First-principles data

Crystal	Symmetry	System	Functional	Result
Li2FeP4O12	Pc	element: Li	r²SCAN+U	average binding energy of lithium to the host lattice 4.96 eV; average voltage for full Li extraction 4.96 V; relative volume increase over the lattice with all lithium extracted 10.5 %; energy above competing phases after complete Li removal 96 meV per atom
LiMnRhO4	P4122	element: Li	HSE06	average binding energy of lithium to the host lattice 4.85 eV; average voltage for full Li extraction 4.85 V; relative volume increase over the lattice with all lithium extracted -0.3 %; calculated bandgap after full lithium extraction 1.57 eV
LiCoMnO₄	P4₁22, No. 91	element: Li	r²SCAN+U	average binding energy of lithium to the host lattice 5.11 eV; average voltage for full Li extraction 5.11 V; relative volume increase over the lattice with all lithium extracted 2.6 %; energy above competing phases after complete Li removal 151 meV per atom; max. strain at 100% Li removal 1.4 %
Li₂Ni₅MnO₈	Cmcm, No. 63	element: Li	r²SCAN+U	average binding energy of lithium to the host lattice 3.69 eV; average voltage for full Li extraction 3.69 V; relative volume increase over the lattice with all lithium extracted 1.8 %; energy above competing phases after complete Li removal 51 meV per atom; max. strain at 100% Li removal 1.1 %
Li6Mn9Rh7O32	R-3m	element: Li	r²SCAN+U	average binding energy of lithium to the host lattice 4.60 eV; average voltage for full Li extraction 4.60 V; relative volume increase over the lattice with all lithium extracted 0.2 %; energy above competing phases after complete Li removal 163 meV per atom; max. strain at 100% Li removal 0.2 %
Li2CoO2	P-3m1	element: Li	r²SCAN+U	average binding energy of lithium to the host lattice 3.05 eV; average voltage for full Li extraction 3.05 V; relative volume increase over the lattice with all lithium extracted 36.0 %; energy above competing phases after complete Li removal 188 meV per atom; theoretical gravimetric energy density (Li-ion cathode) 1562 Wh/kg
Li₂CoP₄O₁₂	Pnma, No. 62	element: Li	HSE06	average binding energy of lithium to the host lattice 5.44 eV; average voltage for full Li extraction 5.44 V; relative volume increase over the lattice with all lithium extracted 1.9 %; energy above competing phases after complete Li removal 104 meV per atom; calculated bandgap after full lithium extraction 2.60 eV
LiNiPO₄	Pnma, No. 62	element: Li	HSE06	average binding energy of lithium to the host lattice 5.31 eV; average voltage for full Li extraction 5.31 V; relative volume increase over the lattice with all lithium extracted 11.6 %; energy above competing phases after complete Li removal 204 meV per atom; calculated bandgap after full lithium extraction 2.18 eV; theoretical gravimetric energy density (Li-ion cathode) 886 Wh/kg